Compound, Symmetry, Method, Remark, Formation energy [eV/atom]
Co2PdTi, "P4mm, No. 99", MACE-MPA-0 (machine-learned potential), -, -0.2
OsIrTe4, P2/m, rVV10, doubtful, 0.0
Al7As2N2P3, "Imm2, No. 44", PET-OMat-S (machine-learned potential), -, -0.6
HgMgSe2, "P-4m2, No. 115", PBEsol, -, -0.7